r²SCAN on r²SCAN+rVV10 geometries gives a slab model of the orthorhombic Pca21 ZrO2 (111) surface (free-standing, 5 cation layers) (polar axis along c, 1 H2O adsorbed on each surface per 46 Å² cell) (remark: not checked against measurements; it may have no barrier to the lower form; sensitive to the arrangement of H; only metastable) a vacuum level at the polarization's positive face minus that at its negative face of -1.55 eV.

r²SCAN on r²SCAN+rVV10 geometries gives a slab model of the orthorhombic Pca21 Hf0.5Zr0.5O2 (111) surface (free-standing, 5 cation layers) (polar c axis, layer-by-layer Hf/Zr ordering, OH⁻ and H⁺ adsorbed on the positive and negative faces respectively, each at 1 per 45 Å²) (remark: not checked against measurements; sensitive to the arrangement of H) a vacuum level at the polarization's positive face minus that at its negative face of 0.54 eV.

r²SCAN on r²SCAN+rVV10 geometries predicts that a slab model of the orthorhombic Pca21 HfO2 (101) surface (free-standing, 4 cation layers) (P along [001], double-sided H2O adsorption (3 per face) with 1 H⁺ removed at P+ and re-adsorbed at P−, all per 36 Å² cell) (remark: not checked against measurements; sensitive to the arrangement of H) has a vacuum level at the polarization's positive face minus that at its negative face of 1.15 eV.